Calculated properties

- CuNi3Fe4 [I4/mmm]: PBEsol electrical resistivity due to phonon scattering at 300 K along the least resistive direction 3.24 micro-ohm cm, mean current spin polarization ⟨P⟩ (e-ph scattering only) 85 %, absolute value of the average spin polarisation of the phonon-limited current 85 %, phonon-limited current spin polarization P, maximized over direction 85 %
- SnInBiGeTe6 [P-3]: r2SCAN+rVV10 crystal density 6.30 g cm⁻³, energy relative to competing phases 26 meV/atom, cohesive energy of the solid 3.01 eV atom⁻¹
- beta-SrCN2: DD-r2SCANH with spin-orbit coupling theoretical band gap Eg 5.80 eV
- GaCu3S4 [I-42m]: r2SCAN shear modulus μ 27 GPa, Young's modulus of elasticity 72 GPa
- ScBr2F [Immm]: HSE06 theoretical band gap Eg 3.95 eV
- ZnLi2SeS [P3m1]: TASK theoretical energy difference ΔEg between the smallest direct and fundamental band gaps in TASK 0.00 eV
- MgAlIrS4 [Imma], temperature: 300: r2SCAN lattice contribution to the thermal conductivity at 300 K, maximized over direction (Boltzmann equation, r2SCAN functional) 23.27 W/mK, Tr(κL)/3 of the isotopically pure material at 300 K (BTE, r2SCAN functional) 18.37 W/mK, r2SCAN BTE 4ph share of heat-carrying phonon scattering at T = 300 K 3.0 %, phonon mean free path at 50% cumulative lattice thermal conductivity at 300 K (BTE, r2SCAN) 145.6 nm, a-axis lattice thermal conductivity at 300 K (r2SCAN, phonon BTE) 23.27 W/mK, BTE-calculated b-direction phonon thermal conductivity κph at 300 K in r2SCAN 14.99 W/mK
- LaYNb2O2N4 [Pmc21], (210) surface: r2SCAN surface energy 1.35 J/m^2
- Ga3Ni8Ti [Pmma]: r2SCAN V/N 11.5 Å³/atom
- NiSrO3 [R32], temperature: 600, bands: hse06, doping: 19: r2SCAN's bands fitted to HSE06's (with spin-orbit coupling) signed HSE06+SOC energy gap of the underlying bands (negative = overlap) 2.00 eV
- Mg2NaK3Si2O8 [Pca21]: r2SCAN+rVV10 V/N 13.7 Å³/atom
- matlockite-type BiOI: r2SCAN+rVV10 net magnetization 0.00 μB per atom
- Pt5Hf4SnS20 [C2/m], gap: G0W0, wavelength: 1310, thickness: 500: r2SCAN+rVV10 with independent particles and G0W0's gap, where absorption reaches 1 per μm (remark: by direct transitions alone, 0.27 eV above the indirect gap) photon energy at which the absorption coefficient reaches 1 μm⁻¹ 2.31 eV
- NiYB2 [Pnma], spin-orbit: if heavy: linear response in r2SCAN electron-phonon mass enhancement parameter λ 0.60
- TaBa2O4 [I4/mmm]: the bands' velocities (r2SCAN, with PBEsol's spin-orbit correction) unscreened plasma frequency (r2SCAN, spin-orbit corrected where applicable) 3.19 eV
- Na2RbAs [Fm-3m]: r2SCAN+rVV10 net magnetization 0.00 μB per atom